Calculated properties

Formula	Space group	Case	Method	Distance from the Ir atom to its nearest neighbour, Se (charge -3) [Å]	Displacement of the Ir atom from the lattice site (charge -3) [Å]
cristobalite-like germanium(IV) selenide	I-42d	Ir dopant on a Ge site (Ir_Ge)	HSE06	2.38	0.58